Compound; Case; Method; Remark; Result
wurtzite GaN with B on 16.7% of the cation sites; (0001) film at 0% biaxial strain, one quasi-random Ga40B8N48 cell; HSE06 on r²SCAN+rVV10 geometries; this method missed its lab check; calculated band gap (counting any defect levels) 3.56 eV
2D GeSe (monolayer, SnS prototype); strained by +2% along armchair and clamped along zigzag, atoms relaxed from a polar structure; r²SCAN+rVV10; not checked against measurements; "valence band maximum relative to the vacuum above (at 0.76 of the way from Γ to X) -5.113 eV; conduction band minimum relative to the vacuum above (at 0.76 of the way from Γ to Y) -3.384 eV"
gas-phase reaction WF6 + NH3 → WF5(NH2) + HF; -; transition-state theory on PBE0-D3(BJ); "not checked against measurements; the barrier from the reactants' complex may be much higher"; "log10 of the rate per molecule in s⁻¹ under 100 Pa of the co-reactant (200 °C) -6.7; log10 of the rate per molecule in s⁻¹ under 100 Pa of the co-reactant (300 °C) -5.0; log10 of the rate per molecule in s⁻¹ under 100 Pa of the co-reactant (400 °C) -3.8"
dried amorphous SiO2, with strained, exposed Si and 1.4 free OH per nm²; N atom (bonded to 2 C and Si) of intact adsorbed SiMe2(NMe2)2, coverage 0.69 per nm²; PBEsol ΔSCF on r²SCAN+rVV10 geometries; "not checked against measurements; one small patch, and a learned potential made the glass; the surface is metastable, as it has a lower form"; core-level N 1s binding-energy shift (relative to N bonded to 2 C and Si in gaseous SiMe2(NMe2)2) 1.31 eV